At the DFT-PBEsol level, tetragonal LiMgSb (No. 129) shows a bulk modulus of 43 GPa.

At the SevenNet-l3i5 (machine-learned potential) level, Sn2Si3C4Ge (Cm) (+2% biaxial strain in the (001) plane) shows a volume of 15.1 Å³/atom.

According to DFT (LDA), monoclinic ordered Mg₀.₅Zn₀.₅Cl₂ (No. 12) ((100) in-plane biaxial strain of -0.8%) (remark: doubtful: it includes the strain energy of another functional's geometry) has an energy relative to the unstrained cell of -3.021 meV/atom.

At the DFT-r2SCAN level, Ti2ZrMoC4 (C2/m) shows a volume of 10.9 Å³/atom.

According to PET-OMat-S+D3(BJ) (machine-learned potential), WSeS (P-3m1) (+1.2% uniaxial strain along [1-100]) has a volume of 18.9 Å³/atom.

According to GFN1-xTB (tight binding), Al3GaAs4 (P-43m) (-1.5% biaxial strain in the (111) plane) has an energy relative to the unstrained cell of 4.138 meV/atom and a mean in-plane stress, positive in tension of -2.043 GPa.

At the PET-OMAD-S (machine-learned potential) level, cubic ordered Ba₀.₅Sr₀.₅ZrO₃ (No. 225) (at a pressure of 4 GPa) shows a volume of 14.0 Å³/atom.

At the DFT-PBE level, rhombohedral GeSb₂SeTe₃ (No. 160) (remark: doubtful: it includes the strain energy of another functional's geometry) shows a formation energy of 0.00 eV/atom.

At the optB88-vdW level, rhombohedral ordered Sc₀.₅Ga₀.₅N (No. 166) shows a formation energy of -1.18 eV/atom.

At the AM05 level, rhombohedral SrSc₂TiO₆ (No. 155) shows an electron effective mass of 1.09 m_e.

At the DFT (LDA) level, rhombohedral Fe₃Mn (No. 166) shows a volume of 10.3 Å³/atom.

According to optB86b-vdW, monoclinic TaTi₃Si₃Ge (No. 6) has a density of states within about 0.2 eV of the Fermi level of 0.472 states/eV per atom.

At the DFT-HSE06 level, orthorhombic Na₂CuP (No. 63) shows a calculated band gap of 1.33 eV.

At the DFT-r2SCAN level, cubic MoZn₃ (No. 221) (lattice fixed to that of TiZn₃) shows a bulk modulus of 126 GPa.

At the TPSS level, orthorhombic Fe₅Pt₂Ni₄Ag (No. 25) shows a density of states within about 0.4 eV of the Fermi level of 0.770 states/eV per atom, a spin polarisation near the Fermi level of -49.32 % and a largest spin moment on one atom of 2.843 μB.

According to DFT-r2SCAN, trigonal ordered In₀.₅Sc₀.₅N (No. 156) (remark: doubtful) has a hole mass (harmonic mean over directions) of 0.584 m_e.

According to DFT-PBE, trigonal ordered Sc₀.₂₅In₀.₅Ga₀.₂₅N (No. 156) has a lowest optical phonon at the zone centre (negative if imaginary) of 64.19 cm⁻¹.

At the DFT-PBE level, rhombohedral Na₂BiSbO₆ (No. 146) ((0001) in-plane biaxial strain of +1%) (remark: doubtful) shows a hole mass (harmonic mean over directions) of 5.774 m_e.

At the DFT (LDA) level, trigonal CuAl₅ (No. 164) (-4.5% [0001] uniaxial strain) (remark: doubtful) shows a density of states within about 0.4 eV of the Fermi level of 0.336 states/eV per atom.

At the PBE+D3(BJ) level, Mo4S7Se (P3m1) shows a lattice constant a of 3.163 Å, a lattice constant c of 24.30 Å, a density of 5.418 g/cm³, a mean distance to the nearest neighbour of 2.410 Å, a shortest distance from Mo to its first shell of neighbours of 2.393 Å and a longest distance from Mo to its first shell of neighbours of 2.515 Å.

According to DFT-PBE, tetragonal ordered SrZr₀.₅Hf₀.₅O₃ (No. 123) (remark: doubtful: it includes the strain energy of another functional's geometry) has a formation energy of -3.48 eV/atom.

At the DFT-PBE level, rhombohedral ordered LuGa₀.₅Al₀.₅O₃ (No. 146) shows a calculated smallest direct gap of 3.618 eV.

According to DFT-PBE, tetragonal LaCuOS (lanthanum copper oxysulfide) (No. 129) has an electron effective mass of 0.65 m_e.

At the DFT-r2SCAN level, orthorhombic Zn₂Cd₄SeTe₅ (No. 25) ((010) in-plane biaxial strain of +1.6%) shows a calculated smallest direct gap of 0.963 eV.